{"formula": "potassium sodium cerium chloride (KNaCeCl6)", "sg": "P-31c, #163", "xc": "r2SCAN+rVV10", "energy above the hull (EAH) [meV atom⁻¹]": 11, "atomisation energy per atom [eV per atom]": 3.86, "volumetric mass density [g cm⁻³]": 2.50}
{"formula": "Zn3AsP", "sg": "P21/m, #11", "xc": "r2SCAN", "average electron effective mass [mₑ]": 0.19}